DFT results

crystal & symmetry & system & functional & remark & result \\
\hline
pristine NiSi(010) in the Pnma setting with b as the smallest lattice parameter & - & surface Si atom (bonded to 4 Ni and Si, and to O of the adsorbate; level with the adsorbate-free surface's top heavy atom) beside intact adsorbed Si(OEt)4, surface coverage 0.44 nm⁻² & r2SCAN on r2SCAN+rVV10 geometries & the thin slab distorts; the surface is metastable, as it has a lower form & ground-state q$_{Bader}$(Si) 0.67 e; final-state partial charge on Si from Bader analysis, including the charge of the core hole -0.03 e \\
OH-terminated α-cristobalite SiO$_{2}$(101) bearing 4.9 single Si–OH groups per square nanometer & - & Si atom (in a molecule with no bond to the surface; bonded to 3 H and N) of intact adsorbed SiH3(NMe2), surface coverage 0.61 nm⁻² & r2SCAN on r2SCAN+rVV10 geometries & - & ground-state q$_{Bader}$(Si) 2.72 e; final-state partial charge on Si from Bader analysis, including the charge of the core hole 2.07 e; screening electrons gained by the adsorbate with the core hole (Bader count, which overstates charge transfer) 0.06 \\
GaAs(110) (clean surface) & - & Si atom (bonded to N and 3 C; one of 2 alike) of intact adsorbed SiMe3(NHSiMe3), surface coverage 0.74 nm⁻² & r2SCAN on r2SCAN+rVV10 geometries & - & ground-state q$_{Bader}$(Si) 2.83 e; final-state partial charge on Si from Bader analysis, including the charge of the core hole 1.97 e; screening electrons gained by the adsorbate with the core hole (Bader count, which overstates charge transfer) 0.17 \\
orthorhombic Si$_{2}$N$_{2}$O & #36 & vanadium at the Si position, charge +1, atom: Si with 1 O at 1.61 Å and 3 N at 1.71 to 1.76 Å, 3.0 Å from the defect & r2SCAN & - & Si Bader charge q (ground state) 3.13 e; change in Si Bader charge relative to the perfect crystal 0.00 e \\
4H-SiC & - & interstitial Rh (Rh$_\text{i}$), 4H polytype, charge +3, atom: Si with 4 C at 1.76 to 2.01 Å and 1 Rh at 2.18 Å, 2.2 Å from the defect & r2SCAN & - & Si Bader charge q (ground state) 2.66 e; change in Si Bader charge relative to the perfect crystal -0.07 e \\
Si-for-Ir substitution in amorphous Ir$_{45}$Ta$_{55}$ & - & mean across local environments, one per site & r2SCAN & a learned potential made the glass & net atomic charge of Si from Bader analysis -0.07 e; atoms-in-molecules (AIM) volume of Si 14.0 Å3; Si magmom 0 Bohr magnetons; minimum interatomic distance to Si 2.46 Å \\
clean (010) surface of β-Ga$_{2}$O$_{3}$ & - & Si atom (in Cl2Si; bonded to 2 Cl, and to 2 O of the surface) of reacted SiCl4 (split into Cl2Si (on O) and 2 × Cl (on Ga)), surface coverage 0.73 nm⁻² & r2SCAN on r2SCAN+rVV10 geometries & the surface is metastable, as it has a lower form; other products may be lower & ground-state q$_{Bader}$(Si) 3.06 e; final-state partial charge on Si from Bader analysis, including the charge of the core hole 2.88 e; screening electrons gained by the adsorbate with the core hole (Bader count, which overstates charge transfer) 0.48 \\
NH$_{2}$- and NH-covered beta-phase Si$_{3}$N$_{4}$(0001) (6.0 and 6.0 per nm², respectively) & - & Si atom (in a molecule with no bond to the surface; bonded to 2 H and 2 N) of intact adsorbed SiH2(NEt2)2, surface coverage 0.67 nm⁻² & r2SCAN on r2SCAN+rVV10 geometries & - & ground-state q$_{Bader}$(Si) 2.86 e; final-state partial charge on Si from Bader analysis, including the charge of the core hole 2.44 e; screening electrons gained by the adsorbate with the core hole (Bader count, which overstates charge transfer) 0.06 \\
bare Cu(111) slab & - & Si atom (bonded to 3 N and C) of intact adsorbed SiMe(NMe2)3, surface coverage 1.14 nm⁻² & r2SCAN on r2SCAN+rVV10 geometries & - & ground-state q$_{Bader}$(Si) 2.98 e \\
tetragonal HfSiO$_{4}$ & #141 & P at the Si position adjacent to a Si-on-Hf antisite (PSi–SiHf), charge -1, atom: Si with 3 O at 1.85 to 2.03 Å, part of the defect & r2SCAN & - & Si Bader charge q (ground state) 1.75 e; change in Si Bader charge relative to the perfect crystal -1.44 e \\
cubic Y$_{2}$O$_{3}$ & - & Si at the Y position adjacent to Zr at the Y position (SiY–ZrY), charge -2, on the Y site with 6 O at 2.25 to 2.33 Å and the Y site with 6 O at 2.28 Å, atom: Si with 2 O at 1.77 to 1.81 Å, part of the defect & r2SCAN & - & Si Bader charge q (ground state) 0.57 e \\
bare Si(111), with adatoms and rest atoms (2×2) & - & surface Si atom (bonded to 3 Si, and to Ga of the adsorbate; 1.1 Å below the adsorbate-free surface's top heavy atom) beside reacted GaMe3 (split into C2H6Ga (on Si) and CH3 (on Si)), coverage 0.65 per nm² & r2SCAN on r2SCAN+rVV10 geometries & the real surface's full reconstruction is left out; other products may be lower & ground-state q$_{Bader}$(Si) 0.06 e; final-state partial charge on Si from Bader analysis, including the charge of the core hole -1.41 e \\